Relaxed structures from a DFT study of the gas-phase protolysis NiCl2 + CH3CH2OH → Ni(CH3CH2O)Cl + HCl

They can include metastable forms and fragments. Learned potentials proposed many of the starting structures.

A free molecule (2 C, 1 Cl, 5 H, 1 Ni and 1 O atoms, triplet), relaxed in ωB97X-D3(BJ):
10
pbc="F F F"
Ni 0.48 2.081 0.624
C -0.191 -1.106 0.246
H -0.412 -2.156 -0.005
H 0.785 -1.074 0.757
H -0.964 -0.752 0.947
C -0.17 -0.248 -1.01
H 0.594 -0.616 -1.719
H -1.145 -0.294 -1.528
O 0.111 1.101 -0.72
Cl 0.913 3.065 2.407

The reactants' complex (2 C, 2 Cl, 6 H, 1 Ni and 1 O atoms, triplet), relaxed in ωB97X-D3(BJ):
12
pbc="F F F"
Ni -0.749 1.999 -0.473
Cl -1.147 2.869 1.439
Cl -1.203 1.244 -2.408
C -0.303 -1.334 0.283
H -0.193 -2.385 -0.027
H -0.373 -1.309 1.382
H -1.242 -0.949 -0.143
C 0.88 -0.528 -0.216
H 0.92 -0.51 -1.313
H 1.837 -0.917 0.167
O 0.791 0.867 0.172
H 0.781 0.952 1.137
